DFT results

We ran HISS on an O vacancy near the interface of SiO2 on 4H-SiC(1-100) (1.3 Å into the amorphous SiO2 from interface 1, at a site bonded to 2 Si) (remark: one site in one model; its rebonding leaves an atom further out short of a bond; not converged with the cell's size; the same calculation in HSE06 missed its lab check) and found that its effective correlation energy U (charge +1) is -1.81 eV.
We ran HISS on O_i near Al2O3/As-terminated In0.5Ga0.5As(001) (0.4 Å into the In0.5Ga0.5As from interface 1, the upper As-terminated (001) face of In0.5Ga0.5As against Al2O3, bonded to 3 Al at charge 0, bonded to 3 Al at charge -2) (remark: one site in one model; the defect moves or rebonds away from this site; its depth differs with its charge; the same calculation in HSE06 missed its lab check) and found that its effective correlation energy U (charge -1) is 1.65 eV.
We ran HSE06 hybrid DFT on V_Ga near the SiO2/GaN(1-100) interface (GaN side of interface 2, depth 3.4 Å, 4 N first neighbours) (remark: one site in one model; this method missed its lab check) and found that its effective correlation energy U (charge -1) is 0.38 eV and its effective correlation energy U (charge -2) is 0.65 eV.
We ran HSE06 hybrid DFT on interstitial C atom in the vicinity of the a-Al2O3/a-InGaZn4O7 interface (1.8 Å from interface 1 on the a-InGaZn4O7 side, q = +4: 3 O neighbours, q = 0: 1 O + 2 Zn neighbours) (remark: one site in one model; a lower electronic state wasn't relaxed; not converged with the cell's size; its depth differs with its charge; this method missed its lab check) and found that its effective correlation energy U (charge +1) is -1.20 eV.
When Ge on Hf's site near the interface of monoclinic HfO2(001) on amorphous SiO2 (site 0.5 Å inside monoclinic HfO2, counted from interface 2, coordinated to 7 O) is calculated with HSE06 hybrid DFT (remark: one site in one model; includes a wider rearrangement of the stack; involves a charge at which the stack's own anions bond to each other; this method missed its lab check), the effective correlation energy U (charge +1) is -1.15 eV.
We ran r2SCAN meta-GGA on interstitial O atom in the vicinity of the a-SiO2/a-InGaZnO4 interface (5.7 Å inside amorphous InGaZnO4 from interface 1, coordinated by 1 In, 1 O and 1 Zn in the +2 charge state and by 2 Ga, 1 In and 1 Zn in the -2 state) (remark: one site in one model; includes a wider rearrangement of the stack; the defect moves or rebonds away from this site; not converged with the cell's size; its depth differs with its charge; the same calculation in HSE06 missed its lab check) and found that its effective correlation energy U (charge -1) is -0.58 eV.
We ran TASK on substitutional Hf_Si near the interface of HfO2 with an Si(001) substrate (d = 0.4 Å into a-HfO2 from the lower Si(001) interface (interface 2), site bonded to 2×O + 2×Si) (remark: one site in one model; includes a wider rearrangement of the stack; not converged with the cell's size; the same calculation in HSE06 missed its lab check) and found that its effective correlation energy U (charge +1) is 0.38 eV.
When a Ga vacancy near the interface of Al2SiO5 on GaN(0001) (0.8 Å into the GaN from interface 1, the Ga face, (0001), of GaN against Al2SiO5, at a site bonded to 3 N + 1 O) is calculated with r2SCAN meta-GGA (remark: one site in one model; a broken-symmetry spin state; the same calculation in HSE06 missed its lab check), the effective correlation energy U (charge 0) is 0.21 eV and the effective correlation energy U (charge -1) is 0.68 eV.
When a silicon vacancy (V_Si) in the vicinity of the Si(001)-Al2O3 interface (8.6 Å into the Si from interface 2, the lower (001) face of Si against Al2O3, at a site bonded to 4 Si) is calculated with HISS (remark: one site in one model; a broken-symmetry spin state; the same calculation in HSE06 missed its lab check), the effective correlation energy U (charge 0) is 0.75 eV.